Simulation summary

DFT-PBE predicts that ordered InP0.5As0.5 (P-4m2, tetragonal) (biaxially strained by +2% in the (110) plane) has a frequency of the lowest Γ-point optical mode (negative values denote imaginary frequencies) of 56.90 cm-1.

PET-OMat-S (machine-learned potential) gives Al2 B1 In2 N5 (R3m, rhombohedral) a frequency of the lowest Γ-point optical mode (negative values denote imaginary frequencies) of -129.5 cm-1.

SevenNet-l3i5 (machine-learned potential) gives K2NiO2 (I4/mmm) a frequency of the lowest Γ-point optical mode (negative values denote imaginary frequencies) of 100.2 cm-1.

DFT-PBEsol predicts that Al3 S4 (Fd-3m, cubic) has a frequency of the lowest Γ-point optical mode (negative values denote imaginary frequencies) of 124.9 cm-1.